First-principles data

At the r²SCAN+rVV10 level, the reaction SiH3Cl(g) → SiH3* + Cl* (dissociative adsorption; SiH3 goes to the Ge atom and Cl to the Sn atom) at neighbouring atoms of two dimers in one row (bare Ge and bare Sn) on otherwise H-covered Ge(001) with a (2×1) reconstruction (cell cross-section 2.56 nm² parallel to the surface) shows a length of the new Si-Ge bond in the product of 2.38 Å and a length of the new Cl-Sn bond in the product of 2.38 Å. At the r²SCAN+rVV10 level, the reaction SiCl4 → SiCl3* + Cl* (dissociative adsorption) on clean Ge(100)-p(2×2) with buckled dimers (cell cross-section 1.28 nm² parallel to the surface) shows a length of the new Si-Ge bond in the product of 2.36 Å and a length of the new Cl-Ge bond in the product of 2.21 Å.